{"formula": "protonolysis reaction Al(NH2)2F(g) + NH3(g) → Al(NH2)3(g) + HF(g)", "xc": "PW6B95-D3(BJ)//ωB97X-D3(BJ)", "reaction enthalpy at 298 K [kJ/mol]": 104.9}
{"formula": "individual O atom on the (110) surface of Cu", "xc": "r²SCAN+rVV10", "remark": "not checked against measurements", "adsorption energy from the free atom (negative if bound) [eV]": -4.702}
{"formula": "Pt_S in free-standing monolayer 1T-SnS2", "xc": "r²SCAN+rVV10+SOC", "remark": "one charge is never the lowest in HSE06 (negative U); such values missed their lab check", "transition level above valence band (+2/+1) [eV]": 0.56, "transition level below conduction band (+2/+1) [eV]": 1.40, "transition level relative to the vacuum level (+2/+1) [eV]": -6.55, "transition level above valence band (+1/0) [eV]": 0.10, "transition level below conduction band (+1/0) [eV]": 1.85, "transition level relative to the vacuum level (+1/0) [eV]": -7.01}
{"formula": "non-crystalline In–Ga–Zn oxide with [In]:[Ga]:[Zn] = 2:3:1", "case": "O atom (bonded to 3 In and 1 Zn at 2.13 to 2.23 Å), defect-free, quenched sample 5", "xc": "HSE06 on r²SCAN geometries", "remark": "such values missed their lab check; a learned potential made the glass", "quadrupole coupling C_Q of ¹⁷O [MHz]": 2.85}
{"formula": "elementary step CoH(PF3)4* → Co(PF3)4* + H* on CoSi(100) (Co/Si termination, N(CH3)2 precoverage 2.6 nm⁻²)", "case": "1.56 nm² cell", "xc": "harmonic transition-state theory on optB88-vdW//rev-vdW-DF2", "remark": "the same calculation in rev-vdW-DF2 missed its lab check on clean surfaces' barriers; may be too fast, as any rise to the separated fragments isn't counted", "log10 of the reaction probability per collision from the gas (300 °C, if the layer doesn't block it)": -0.4}
{"formula": "wurtzite Al0.67Sc0.33N(0001) film sandwiched between Ti-terminated TiN(111) electrodes under short-circuit conditions", "case": "8 cation planes thick, ordered alloy with zigzag chains of the rarer cation, rock-salt TiN strained to fit the film, abrupt single-domain model, with Hf in place of all the outermost cations at its top interface", "xc": "r²SCAN+rVV10", "remark": "not checked against measurements; the electrode is strained by up to 5.6%; such voltages were far off in lab checks, mostly with the wrong sign", "built-in voltage (top electron barrier minus bottom, at zero displacement field) [V]": -0.30}
{"formula": "molybdenum monophosphide", "sg": "P-6m2", "case": "K in solid solution, rich limits set by the pure elements or spontaneous vacancies, ignoring other compounds", "xc": "optB86b-vdW on r²SCAN geometries", "remark": "the same calculation in r2SCAN missed its lab check; this route is in doubt", "equilibrium activation energy of diffusion by Mo vacancies, from its most stable site (Mo-rich) [eV]": 5.73, "equilibrium activation energy of diffusion by Mo vacancies, from its most stable site (P-rich) [eV]": 4.36}
{"formula": "gaseous Fe(CO)3(OH2)", "case": "name: aquatricarbonyliron", "xc": "binary-encounter-Bethe (BEB) theory on G0W0 levels//ωB97X-D3(BJ)", "remark": "not checked against measurements", "peak total electron-impact ionization cross section [Å²]": 16.8, "electron energy at the peak of the ionization cross section [eV]": 96}
{"formula": "carborundum", "sg": "P63mc", "case": "W_Si at the Si core of the basal-plane 90° Shockley partial dislocation, 4H polytype, Burgers vector 1/3⟨1-100⟩, line along ⟨11-20⟩, glide plane (0001), core structure: glide set, with the single-period reconstruction, one defect per 12.3 Å of line", "xc": "HSE06 on r²SCAN geometries", "remark": "the same calculation in r2SCAN missed its lab check in Si", "binding energy to the dislocation (positive if they attract, Fermi level at mid-gap, charge 0 at the core and +1 in the bulk) [eV]": 1.02, "binding energy to the dislocation (positive if they attract, charge +1) [eV]": 1.02, "binding energy to the dislocation (positive if they attract, charge 0) [eV]": 1.14}
{"formula": "cubic zinc monosulfide", "case": "S-site Bi", "xc": "DD-RSH-CAM", "distance from the Bi atom to its nearest neighbour, Zn (charge +3) [Å]": 2.69, "displacement of the Bi atom from the lattice site (charge +3) [Å]": 1.06, "distance from the Bi atom to its nearest neighbour, Zn (charge +2) [Å]": 2.86, "displacement of the Bi atom from the lattice site (charge +2) [Å]": 0.02, "distance from the Bi atom to its nearest neighbour, Zn (charge +1) [Å]": 2.62, "displacement of the Bi atom from the lattice site (charge +1) [Å]": 0.04}
{"formula": "Al vacancy near the interface of pseudomorphic Al0.25Ga0.75N on GaN(0001)", "case": "3.5 Å into the Al0.25Ga0.75N from interface 2, the N face, (000-1), of GaN against Al0.25Ga0.75N, at a site bonded to 4 N", "xc": "HSE06", "remark": "one site in one model; a metastable level; a broken-symmetry spin state; this method missed its lab check", "vertical level above valence band of GaN (charge +1 to 0) [eV]": 1.02, "relaxation energy after the vertical transition (charge +1 to 0) [eV]": 0.36, "vertical level above valence band of GaN (charge 0 to +1) [eV]": 0.31, "relaxation energy after the vertical transition (charge 0 to +1) [eV]": 0.35, "mass-weighted displacement ΔQ between the charge states (+1/0) [amu^½ Å]": 1.6}
{"formula": "free-standing α-Al2O3(0001) thin film (corundum, R-3c, 7 cation layers)", "case": "indexed on a 4.8 × 4.8 × 13.0 Å cell, 2×2 cell, bare, doped with 1 Sc for Al per 78 Å² cell, dopants in the outermost cation layer", "xc": "one-shot HSE06 on r²SCAN+rVV10 orbitals and geometries", "remark": "not checked against measurements", "solution energy (taking up bixbyite Sc2O3 and giving off corundum) [eV per Sc]": 0.566}
{"formula": "amorphous phase of InGaZnO4", "case": "reaction Zn-O + NH3 → Zn-NH2 + H-O of one molecule with one Zn-O bond, at one 1.97 Å bond picked as typical, with the attacked Zn bonded to 5 O, and the leaving O to 1 Zn and 3 In at angles of 92°, 115° and 139° to the bond", "xc": "PBE0-D3(BJ) on r²SCAN+rVV10 geometries", "remark": "the same calculation in r2SCAN+rVV10 missed its lab check on reaction energies; a learned potential made the glass; other bonds change too; the search is unsure in glasses with a metal; the attacked bond doesn't fully break", "reaction energy (from the free gas and the empty glass, negative if favourable) [eV]": 1.46}
{"formula": "elementary step SiHCH3* → SiCH3* + H* at the Si/Ti-terminated (0001) surface of Ti5Si3", "xc": "rev-vdW-DF2", "remark": "this method missed its lab check; the program warned about an electronic state; the barrier may be too low, as DFT didn't follow the whole path", "activation barrier from the adsorbed reactant [eV]": 0.35}
{"formula": "α-Al2O3", "sg": "R-3c", "case": "Zr on Al's site, neutral, 1 unpaired electron", "xc": "HSE06", "distance from Zr to O (the 4th nearest O) [Å]": 2.17, "stretching force constant between Zr and O (the 4th nearest O) [eV/Å²]": 7.6, "distance from Zr to O (the 5th nearest O) [Å]": 2.18, "stretching force constant between Zr and O (the 5th nearest O) [eV/Å²]": 4.5, "distance from Zr to O (the 6th nearest O) [Å]": 2.19, "stretching force constant between Zr and O (the 6th nearest O) [eV/Å²]": 6.5}
{"formula": "the reaction Ru(C2H5)F4* → Ru(C2H4)F4* + H* on Al/Ru-terminated RuAl(110)", "xc": "rev-vdW-DF2", "C-H distance in the transition state (breaking bond) [Å]": 1.77, "magnitude of the transition state's imaginary frequency (rigid slab) [cm-1]": 418, "net Bader charge on the adsorbate in the transition state [e]": -2.26, "zero-point correction to the forward barrier [eV]": -0.18}